Crystal  System  Theory  Remark  Result
the reaction HCOOH* → HCO* + OH* on Ru(10-15) precovered with 1.8 PhEt per nm²  1.69 nm² cell, PhEt: ethylbenzene  r²SCAN+rVV10//rev-vdW-DF2  the same calculation in rev-vdW-DF2 missed its lab check on clean surfaces' barriers; any barrier to entering the layer is left out  transition-state level on the energy profile, with the gas-phase reactant as zero -1.19 eV
the reaction MoOCl4* → MoCl4* + O* on Mo(321) precovered with 7.2 CH3 per nm²  1.11 nm² cell  rev-vdW-DF2  this method missed its lab check on clean surfaces' barriers; the barrier may be too high, as the path starts above the reactants' lowest state; the layer rearranges into a higher form than its reference, and a lower one may exist; the search may have missed a lower arrangement of the layer; any barrier to entering the layer is left out  transition-state level on the energy profile, with the gas-phase reactant as zero -1.80 eV
reaction Ir(C2H4)2(Cp)* → Ir(cyclo[CCHCHCHCH])(C2H4)2* + H* on Ir(211) precovered with 5.5 H per nm²  1.82 nm² cell  r²SCAN+rVV10//rev-vdW-DF2  the same calculation in rev-vdW-DF2 missed its lab check on clean surfaces' barriers; the barrier may be far too high, as the path may not begin at the reactant's lowest pose  transition-state level on the energy profile, with the gas-phase reactant as zero -2.89 eV; change in apparent activation energy relative to the clean surface, both measured from the gas phase 1.67 eV